formula, symmetry, method, remark, result
Ga2SnGeSb2Te8, Pm, r2SCAN+rVV10, -, mean Ga-site bond distance (CN = 6) 2.981 angstrom
Ag3HfCl7 (silver hafnium chloride), Cm, SevenNet-l3i5 (machine-learned potential), doubtful: it relaxed to a cell whose proportions differ from the given one's by over 8%; without LO-TO splitting, highest-frequency Γ mode without LO–TO splitting 340 cm⁻¹